* Rb3Y3NbS8 [R-3m]: r2SCAN+rVV10 electron DOS mass mde 2.5 m_0, conduction-band effective DOS at 300 K 1e+20 cm⁻³, energy offset of the next same-spin conduction band 0.01 eV, hole eff. mass 5.6 m_0, hole DOS mass mdh 5.8 m_0, 300 K effective density of valence-band states NV 3.5e+20 cm⁻³
* TaNbC [P3m1]: r2SCAN meta-GGA ε1 at 633 nm 5.8, imaginary dielectric function ε2(633 nm) 22
* ScCo3 [P63/mmc]: r2SCAN meta-GGA shortest Co–Co bond length 2.41 Å, shortest Sc–Co bond length 2.78 Å
* TaNbP [Pnma]: r2SCAN meta-GGA N(EF) including spin-orbit coupling 0.50 per eV per atom, binding energy per atom relative to free atoms (SOC included) 6.57 eV per atom
* Tl3Y2PuS6 [C2/m]: r2SCAN+rVV10 Vzz(Y) 1.83 ×10²¹ V/m², Y quadrupolar asymmetry parameter ηQ 0.07
* SrNi4Ga8 [I4/mmm]: r2SCAN meta-GGA intensity reflection coefficient at 450 nm 52 %, intensity reflection coefficient at 550 nm 50 %, intensity reflection coefficient at 633 nm 53 %, intensity reflection coefficient at 650 nm 55 %
* Y4Ta2Sn3C3 [C2/c], 119Sn Mössbauer spectrum: r2SCAN meta-GGA ⟨δ⟩ relative to CaSnO3 or SnO2 2.08 mm/s
* Ba3ScSn2O9 [P-3m1]: HSE06 hybrid DFT max abs(m) in O atomic spheres 0.14 μB